Computed values

Q: What does derived from displacements and Berry phases for the dielectric response (r2SCAN) give for triclinic Cr8O21 (space group P1)?
A: The lowest polar vibration is 325 cm⁻¹.